Calculated properties

We ran r²SCAN+rVV10 on the reaction O-Mo(NtBu)2(NMe2)* + H2O → O-Mo(NtBu)(NHtBu)(NMe2)(OH)* (addition across a double bond; following O-H* + Mo(NtBu)2(NMe2)2 → O-Mo(NtBu)2(NMe2)* + HNMe2; the grafted Mo is bonded to one O of the surface) on low-cristobalite SiO2(101) with 4.9 single silanol groups per square nanometre (surface supercell of 1.63 nm²) (remark: not checked against measurements) and found that its reactant adsorption energy (negative if bound) is -0.76 eV, its reaction energy with the separated reactants as the zero of energy, to the product is -0.61 eV and its reaction energy at the most stable site found, from separated reactants to product is -0.78 eV.